Simulation summary

At the RPBE level, tetragonal KLaIrO4 (space group I4mm, no. 107) (-0.75% equibiaxial strain in (110)) shows a DOS within ~0.2 eV of E_F of 0.525 states/eV per atom. At the DFT-PBEsol level, tetragonal Hg5S2SeTe2 (space group I4mm, no. 107) shows a DOS within ~0.2 eV of E_F of 0.496 states/eV per atom. At the DFT-PBEsol level, monoclinic Zr2Nb2Si3Ge (space group Pm, no. 6) (cell parameters taken from Ti2Nb2Si3Ge) (remark: doubtful: the average over energy may be far from the value at the Fermi level itself, and can even change the other way) shows a DOS within ~0.2 eV of E_F of 0.437 states/eV per atom. At the DFT-PBEsol level, YSi2 (space group P6/mmm) (on the lattice of YGa2) shows a DOS within ~0.2 eV of E_F of 0.608 states/eV per atom and an average Fermi velocity of 6.798 10⁵ m/s. According to r2SCAN+D3(BJ), orthorhombic InB3N3Sb (space group Pmm2, no. 25) has a DOS within ~0.2 eV of E_F of 0.158 states/eV per atom. At the DFT-PBEsol level, β-MoGe2 (-1% equibiaxial strain in (001)) shows a DOS within ~0.2 eV of E_F of 0.251 states/eV per atom, an average Fermi velocity of 4.107 10⁵ m/s, an energy relative to the unstrained structure of 4.096 meV per atom and an average in-plane stress (tensile positive) of -4.245 GPa. At the r2SCAN+D3(BJ) level, α-SnO (-1% equibiaxial strain in (001)) shows a DOS within ~0.2 eV of E_F of 0.037 states/eV per atom, an energy relative to the unstrained structure of 2.372 meV per atom and an average in-plane stress (tensile positive) of -1.951 GPa. According to DFT-PBE, Ag3CdNiSe4 (space group P-43m) (+0.5% uniaxial strain along [001]) has a DOS within ~0.2 eV of E_F of 0.706 states/eV per atom, a spin polarisation of the electronic states near the Fermi level of 6.38 %, a largest atomic spin magnetic moment of 0.670 μB, an energy relative to the unstrained structure of 0.031 meV per atom and a uniaxial stress (tension positive) of 0.078 GPa.